First-principles data

r2SCAN+rVV10 gives the reaction O-VO(OiPr)2* → O-VHO(OiPr)* + Me2C=O (β-hydride elimination; following O-H* + VO(OiPr)3 → O-VO(OiPr)2* + iPrOH; the grafted V is bonded to one O of the surface) on hydroxylated (101) surface of α-cristobalite SiO2, 4.9 OH nm⁻², all single silanols (1.63 nm² cell) a q_B(reacting V, TS) of 2.15 e, a q_B(reacting C, TS) of 0.96 e, a q_B(reacting O, TS) of -1.25 e and a q_B(reacting H, TS) of -0.37 e.